We ran r2SCAN on the (010) facet of Fe2Sr3O5 (space group Immm) (thickness t = 7.6 Å) and found that its density of states within about 0.2 eV of the Fermi level is 0.215 states/eV per atom, its spin polarisation near the Fermi level is -99.04 % and its largest spin moment on one atom is 3.052 μB.
When the (11-20) facet of AlCuNi (space group P3m1) (thickness t = 6.6 Å) is calculated with PBE, the density of states within about 0.2 eV of the Fermi level is 0.786 states/eV per atom.
We ran PBEsol on the (001) facet of FeCo (space group Imma) (thickness t = 4.0 Å) and found that its density of states within about 0.2 eV of the Fermi level is 0.787 states/eV per atom, its spin polarisation near the Fermi level is -52.14 % and its largest spin moment on one atom is 2.766 μB.
We ran LDA on a sheet of ZrSnSe4 (space group P2/m) (2 layers) and found that its density of states within about 0.2 eV of the Fermi level is 0.251 states/eV per atom.
We ran PBE on the (111) facet of L12 MgAg3 (space group Pm-3m) (thickness t = 9.6 Å) (remark: doubtful: the k-mesh, or the interpolation on it, may be too coarse) and found that its density of states within about 0.2 eV of the Fermi level is 0.351 states/eV per atom.
We ran PBEsol on the (110) facet of Al2CoRu (space group P4/mmm) (thickness t = 6.2 Å) and found that its density of states within about 0.2 eV of the Fermi level is 1.117 states/eV per atom.
When HfZrN2 (space group P-6m2) is calculated with AM05, the density of states within about 0.2 eV of the Fermi level is 0.281 states/eV per atom.
We ran PBE on the (100) facet of Ga3N2As (space group I-4m2) (thickness t = 7.0 Å) and found that its density of states within about 0.2 eV of the Fermi level is 0.091 states/eV per atom.
We ran PBE on Sn4As3 (space group R-3m) (remark: doubtful) and found that its density of states within about 0.2 eV of the Fermi level is 0.368 states/eV per atom.
When the (100) facet of NiCoHfSi2 (space group I-4m2) (thickness t = 3.7 Å) is calculated with PBEsol, the density of states within about 0.2 eV of the Fermi level is 0.567 states/eV per atom.
When HfZrCN (space group R3m) is calculated with PBE, the density of states within about 0.2 eV of the Fermi level is 0.234 states/eV per atom and the mean Fermi velocity is 8.648 10⁵ m/s.
We ran LDA on the (11-20) facet of TiS (titanium monosulfide) (space group P-6m2) (thickness t = 6.5 Å) and found that its density of states within about 0.2 eV of the Fermi level is 0.941 states/eV per atom.